Simulation summary

compound  space group  system  method  remark  highest zone-center phonon frequency [cm⁻¹]
Ba2Y2LiAg3  I4mm  -1.5% uniaxial strain along [001], other dimensions held  DFT-PBEsol  without LO-TO splitting  299
Mo2V3  No. 139  -  PET-OMAD-S (machine-learned potential)  without LO-TO splitting  279